Simulation summary

Formula & Case & Method & Remark & Quadrupole coupling C_Q of ¹⁷O [MHz] \\
\hline
amorphous InGaZnO4 & O atom (bonded to 4 Zn; 3.02 Å from the defect) at an O vacancy (charge 0; the missing O was bonded to 3 In and 1 Zn; nearest metals In at 1.5 Å, In at 2.0 Å, In at 2.4 Å, Zn at 2.5 Å and Zn at 3.1 Å) & HSE06 on r2SCAN geometries & such values missed their lab check; a learned potential made the glass & 3.46 \\